ordered Ta1.5Nb0.5O5 in Cm, +0.8% equibiaxial strain in (001); r²SCAN; calculated band gap 2.29 eV